Calculated properties

r2SCAN gives Ni1 Rh6 V5 (space group Immm) a net magnetic moment of 0.0 μB per atom.